DFT results

isolated neutral Cr–Ru atom pair, unrestricted formalism, lowest electronic state obtained by scalar-relativistic r2SCAN (remark: spin-contaminated, so the true ground state's may differ) -> net number of unpaired spins at a separation of 1.4 Å 2, net number of unpaired spins at a separation of 1.8 Å 2, net number of unpaired spins at a separation of 2 Å 2
isolated neutral B–Si atom pair, unrestricted formalism, lowest electronic state obtained by scalar-relativistic r2SCAN -> net number of unpaired spins at a separation of 0.7 Å 1, net number of unpaired spins at a separation of 0.8 Å 1, net number of unpaired spins at a separation of 0.9 Å 1, net number of unpaired spins at a separation of 1 Å 1, net number of unpaired spins at a separation of 1.1 Å 1, net number of unpaired spins at a separation of 1.2 Å 1
isolated neutral Cl–Ga atom pair, unrestricted formalism, lowest electronic state obtained by scalar-relativistic r2SCAN -> net number of unpaired spins at a separation of 1.1 Å 0.00, net number of unpaired spins at a separation of 1.2 Å 0.00, net number of unpaired spins at a separation of 1.3 Å 0.00, net number of unpaired spins at a separation of 1.4 Å 0.00, net number of unpaired spins at a separation of 1.5 Å 0.00, net number of unpaired spins at a separation of 1.6 Å 0.00
isolated neutral Sc–Y atom pair, unrestricted formalism, lowest electronic state obtained by scalar-relativistic ωB97M-V (remark: unlike r2SCAN's) -> net number of unpaired spins at a separation of 0.8 Å 0.00, net number of unpaired spins at a separation of 1.6 Å 0.00, net number of unpaired spins at a separation of 2.2 Å 0.00
isolated neutral Be–As atom pair, unrestricted formalism, lowest electronic state obtained by scalar-relativistic r2SCAN -> net number of unpaired spins at a separation of 0.8 Å 1, net number of unpaired spins at a separation of 0.9 Å 1, net number of unpaired spins at a separation of 1 Å 1, net number of unpaired spins at a separation of 1.1 Å 1, net number of unpaired spins at a separation of 1.2 Å 1, net number of unpaired spins at a separation of 1.3 Å 1
isolated neutral Sb–Re atom pair, unrestricted formalism, lowest electronic state obtained by scalar-relativistic CCSD(T) (remark: less sure, as one determinant describes the pair poorly; unlike r2SCAN's) -> net number of unpaired spins at a separation of 2.4 Å 2
an isolated pair of neutral P and Mn atoms, lowest electronic state found, spin-unrestricted by scalar-relativistic Hartree-Fock (remark: unlike r2SCAN's) -> net number of unpaired spins at a separation of 0.9 Å 4, net number of unpaired spins at a separation of 1 Å 6, net number of unpaired spins at a separation of 1.1 Å 6, net number of unpaired spins at a separation of 1.2 Å 6, net number of unpaired spins at a separation of 1.3 Å 6, net number of unpaired spins at a separation of 1.4 Å 4
isolated neutral V–Rb atom pair, unrestricted formalism, lowest electronic state obtained by scalar-relativistic r2SCAN -> net number of unpaired spins at a separation of 1.2 Å 4, net number of unpaired spins at a separation of 1.3 Å 4, net number of unpaired spins at a separation of 1.4 Å 4, net number of unpaired spins at a separation of 1.5 Å 4, net number of unpaired spins at a separation of 1.6 Å 4, net number of unpaired spins at a separation of 1.8 Å 4
isolated neutral Ti–Se atom pair, unrestricted formalism, lowest electronic state obtained by scalar-relativistic CCSD(T) (remark: less sure, as one determinant describes the pair poorly; unlike r2SCAN's) -> net number of unpaired spins at a separation of 1.1 Å 2
isolated neutral P–Sb atom pair, unrestricted formalism, lowest electronic state obtained by scalar-relativistic r2SCAN (remark: the basis may hold a barely bound electron too tightly) -> net number of unpaired spins at a separation of 0.4 Å 2
isolated neutral H–W atom pair, unrestricted formalism, lowest electronic state obtained by scalar-relativistic r2SCAN -> net number of unpaired spins at a separation of 0.7 Å 5, net number of unpaired spins at a separation of 0.8 Å 5, net number of unpaired spins at a separation of 0.9 Å 5, net number of unpaired spins at a separation of 1 Å 5, net number of unpaired spins at a separation of 1.1 Å 5, net number of unpaired spins at a separation of 1.2 Å 5
isolated neutral Li–Xe atom pair, unrestricted formalism, lowest electronic state obtained by scalar-relativistic r2SCAN -> net number of unpaired spins at a separation of 2.4 Å 1, net number of unpaired spins at a separation of 2.6 Å 1, net number of unpaired spins at a separation of 2.8 Å 1, net number of unpaired spins at a separation of 3 Å 1, net number of unpaired spins at a separation of 3.25 Å 1, net number of unpaired spins at a separation of 3.5 Å 1
gaseous Ir(g) atom, lowest-lying state identified in unrestricted calculations by scalar-relativistic r2SCAN (remark: lacks spin-orbit coupling, which matters here) -> net number of unpaired spins 3
isolated neutral Ir–Bi atom pair, unrestricted formalism, lowest electronic state obtained by scalar-relativistic CCSD(T) (remark: unlike r2SCAN's) -> net number of unpaired spins at a separation of 0.9 Å 0.00, net number of unpaired spins at a separation of 2.4 Å 0.00
isolated neutral Li–Mg atom pair, unrestricted formalism, lowest electronic state obtained by scalar-relativistic Hartree-Fock (remark: unlike r2SCAN's) -> net number of unpaired spins at a separation of 0.4 Å 3
isolated neutral Be–C atom pair, unrestricted formalism, lowest electronic state obtained by scalar-relativistic Hartree-Fock (remark: unlike r2SCAN's) -> net number of unpaired spins at a separation of 1 Å 2, net number of unpaired spins at a separation of 1.1 Å 4, net number of unpaired spins at a separation of 1.2 Å 4
isolated neutral Al–Ni atom pair, unrestricted formalism, lowest electronic state obtained by scalar-relativistic r2SCAN -> net number of unpaired spins at a separation of 1.2 Å 1, net number of unpaired spins at a separation of 1.3 Å 1, net number of unpaired spins at a separation of 1.4 Å 1, net number of unpaired spins at a separation of 1.5 Å 1, net number of unpaired spins at a separation of 1.6 Å 1, net number of unpaired spins at a separation of 1.8 Å 1
isolated neutral Al–Tc atom pair, unrestricted formalism, lowest electronic state obtained by scalar-relativistic CCSD(T) (remark: unlike r2SCAN's) -> net number of unpaired spins at a separation of 0.25 Å 0.00, net number of unpaired spins at a separation of 0.3 Å 0.00, net number of unpaired spins at a separation of 0.35 Å 0.00, net number of unpaired spins at a separation of 1.2 Å 0.00, net number of unpaired spins at a separation of 1.6 Å 2
isolated neutral N–Ti atom pair, unrestricted formalism, lowest electronic state obtained by scalar-relativistic r2SCAN -> net number of unpaired spins at a separation of 0.1 Å 1, net number of unpaired spins at a separation of 0.125 Å 1, net number of unpaired spins at a separation of 0.15 Å 1, net number of unpaired spins at a separation of 0.2 Å 1, net number of unpaired spins at a separation of 0.25 Å 1, net number of unpaired spins at a separation of 0.3 Å 1
isolated neutral Cu–Kr atom pair, unrestricted formalism, lowest electronic state obtained by scalar-relativistic r2SCAN -> net number of unpaired spins at a separation of 1.2 Å 1, net number of unpaired spins at a separation of 1.3 Å 1, net number of unpaired spins at a separation of 1.4 Å 1, net number of unpaired spins at a separation of 1.5 Å 1, net number of unpaired spins at a separation of 1.6 Å 1, net number of unpaired spins at a separation of 1.8 Å 1
isolated neutral K–Sr atom pair, unrestricted formalism, lowest electronic state obtained by scalar-relativistic r2SCAN -> net number of unpaired spins at a separation of 0.6 Å 1, net number of unpaired spins at a separation of 0.7 Å 1, net number of unpaired spins at a separation of 0.8 Å 1, net number of unpaired spins at a separation of 1 Å 5, net number of unpaired spins at a separation of 1.1 Å 3, net number of unpaired spins at a separation of 1.2 Å 1
isolated neutral Mg–Mn atom pair, unrestricted formalism, lowest electronic state obtained by scalar-relativistic r2SCAN -> net number of unpaired spins at a separation of 0.45 Å 1, net number of unpaired spins at a separation of 0.5 Å 1, net number of unpaired spins at a separation of 0.6 Å 1, net number of unpaired spins at a separation of 0.7 Å 1, net number of unpaired spins at a separation of 0.8 Å 1, net number of unpaired spins at a separation of 1.1 Å 1
isolated neutral Xe–Bi atom pair, unrestricted formalism, lowest electronic state obtained by scalar-relativistic MP2 (remark: unlike r2SCAN's) -> net number of unpaired spins at a separation of 0.9 Å 3
isolated neutral Sr–I atom pair, unrestricted formalism, lowest electronic state obtained by scalar-relativistic MP2 (remark: unlike r2SCAN's) -> net number of unpaired spins at a separation of 1.4 Å 1
isolated neutral Ni–Te atom pair, unrestricted formalism, lowest electronic state obtained by scalar-relativistic Hartree-Fock (remark: unlike r2SCAN's) -> net number of unpaired spins at a separation of 0.35 Å 2, net number of unpaired spins at a separation of 0.4 Å 0.00, net number of unpaired spins at a separation of 1.2 Å 0.00, net number of unpaired spins at a separation of 2.2 Å 4
isolated neutral K–Cu atom pair, unrestricted formalism, lowest electronic state obtained by scalar-relativistic ωB97M-V (remark: unlike r2SCAN's) -> net number of unpaired spins at a separation of 0.6 Å 0.00
isolated neutral Cr–Ni atom pair, unrestricted formalism, lowest electronic state obtained by scalar-relativistic ωB97M-V (remark: unlike r2SCAN's) -> net number of unpaired spins at a separation of 0.9 Å 2, net number of unpaired spins at a separation of 1.2 Å 2, net number of unpaired spins at a separation of 2 Å 6
an isolated pair of neutral Ti and Ir atoms, lowest electronic state found, spin-unrestricted by scalar-relativistic r2SCAN -> net number of unpaired spins at a separation of 0.7 Å 1, net number of unpaired spins at a separation of 0.8 Å 1, net number of unpaired spins at a separation of 0.9 Å 1, net number of unpaired spins at a separation of 1 Å 1, net number of unpaired spins at a separation of 1.1 Å 1, net number of unpaired spins at a separation of 1.2 Å 1
an isolated pair of neutral La and Hg atoms, lowest electronic state found, spin-unrestricted by scalar-relativistic r2SCAN -> net number of unpaired spins at a separation of 1.6 Å 1, net number of unpaired spins at a separation of 1.8 Å 3, net number of unpaired spins at a separation of 2 Å 3, net number of unpaired spins at a separation of 2.2 Å 3, net number of unpaired spins at a separation of 2.4 Å 3, net number of unpaired spins at a separation of 2.6 Å 3
isolated neutral O–Bi atom pair, unrestricted formalism, lowest electronic state obtained by scalar-relativistic Hartree-Fock (remark: unlike r2SCAN's) -> net number of unpaired spins at a separation of 0.7 Å 3, net number of unpaired spins at a separation of 1.1 Å 3
isolated neutral La–La diatomic system, unrestricted formalism, lowest electronic state obtained by scalar-relativistic r2SCAN -> net number of unpaired spins at a separation of 1.5 Å 4, net number of unpaired spins at a separation of 1.6 Å 4, net number of unpaired spins at a separation of 1.8 Å 4, net number of unpaired spins at a separation of 2 Å 4, net number of unpaired spins at a separation of 2.6 Å 6
isolated neutral Zn–Zr atom pair, unrestricted formalism, lowest electronic state obtained by scalar-relativistic r2SCAN -> net number of unpaired spins at a separation of 2.2 Å 4, net number of unpaired spins at a separation of 2.4 Å 4, net number of unpaired spins at a separation of 2.6 Å 4